TASK run on C interstitial near the nitrided SiO2/4H-SiC interface on the polar faces, 5.6 Å into the amorphous SiO2 from interface 1, the Si face, (0001), of 4H-SiC against nitrided SiO2, bonded to 1 O + 1 Si at charge +2, bonded to 1 O + 2 Si at charge -1 (remark: one site in one model; one charge is only metastable; includes a wider rearrangement of the stack; not converged with the cell's size; the same calculation in HSE06 missed its lab check) finished: +2/+1 trap level above the valence band edge of 4H-SiC = -1.05 eV